formula; space group; theory; result
BiBr2KSr; P4/nmm, tetragonal; r²SCAN; "least plasma energy over polarisations 0.01 eV; share of sunlight that a flat surface absorbs 47 %; plasmonic quality −ε1/ε2 at 1064 nm 6.63; reflectance at 1064 nm 69 %; contrast of the reflectance between polarisations at 1064 nm 77 points"
B2N2Zn; R-3m, rhombohedral; r2SCAN+rVV10; "least plasma energy over polarisations 0.93 eV; share of sunlight that a flat surface absorbs 61 %; plasmonic quality −ε1/ε2 at 633 nm 0.00; reflectance at 633 nm 8 %"